Computed values

| compound | space group | case | theory | remark | result |
|---|---|---|---|---|---|
| CaScCu₂Ge₂(11-20) | P-3m1 | 8.4 Å slab | HSE06 | - | calculated bandgap 0.0 eV |
| Pb2Cd5Te7 | P1 | neutral Te vacancy (site 1 of 7), 28-atom cell | HSE06 | - | calculated largest energy gap near the Fermi level 1.233 eV; calculated gap between the highest occupied and lowest unoccupied levels 1.233 eV |
| SrMgPdZn | R3m | - | BEEF-vdW | - | near-Fermi-level density of states (DOS, window half-width ≈ 0.4 eV) 0.502 states/eV per atom |
| La2Ru5Si4 | Fmmm | - | HSE06 | - | near-Fermi-level density of states (DOS, window half-width ≈ 0.4 eV) 0.197 states/eV per atom |
| La₂Fe₂Al₂C(010) | C2/m | 10.5 Å slab | BEEF-vdW | - | near-Fermi-level density of states (DOS, window half-width ≈ 0.2 eV) 0.848 states/eV per atom |
| Rb₃OI(11-20) | P6₃/mmc | 7.7 Å slab | PBEsol | - | calculated bandgap 1.1 eV |
| Ti₂CrSi₂ | P4/mbm | - | HSE06 | - | calculated bandgap 0.0 eV |
| ordered In₀.₂₅Al₀.₇₅As₀.₃₇₅Sb₀.₆₂₅ | R3m | neutral As antisite on the Sb site (As(Sb)) (site 3 of 5), periodic cell with 48 atoms | HSEsol | - | calculated largest energy gap near the Fermi level 0.379 eV; calculated gap between the highest occupied and lowest unoccupied levels 0.379 eV |
| ordered Mg₀.₅Cd₀.₂₅Hg₀.₂₅Se | P3m1 | - | r2SCAN | - | unit-cell parameter a 4.292 angstrom; c 13.92 angstrom |
| In₅AlAs₄Sb₂ | P3m1 | Zn incorporated on the In sublattice (Zn(In)) (site 2 of 5), 1 out of 15 | r2SCAN | - | unit-cell parameter a 4.320 angstrom; c 21.65 angstrom; ⟨d⟩ from the doped site to its 4 NNs 2.496 angstrom; lattice volume change on a per-atom basis -1.809 % |
| Zr2Ti2GeSi | P4mm | Al substituting for Si, 1 in 4 | HSE06 | - | near-Fermi-level density of states (DOS, window half-width ≈ 0.4 eV) 0.662 states/eV per atom |
| RbMgCrF₆(11-20) | P312 | 10.5 Å slab | HSE06 | - | net magnetic moment μ 0.3 Bohr magnetons per atom |
| SrMgPt₂Si₂(10-10) | P-3m1 | 11.0 Å slab | HSE06 | - | E_vac − EF 4.5 eV |
| Hf₂NbVN₄ | P3m1 | O incorporated on the N sublattice (O(N)) (next to 3 Nb and 3 V), 1 out of 16 | r2SCAN | - | unit-cell parameter a 3.016 angstrom; c 10.80 angstrom; ⟨d⟩ from the doped site to its 6 NNs 2.237 angstrom; lattice volume change on a per-atom basis 0.323 % |
| Y4Au3Zn | P4/mmm | (110) surface, 5.0 Å film | HSE06 | - | E_vac − EF 3.4 eV |
| Cs2ZnSnTe4 | I-42m | (100) surface, 18.0 Å film | LDA | doubtful: it includes the strain energy of another functional's geometry | specific surface energy 0.2 J m-2 |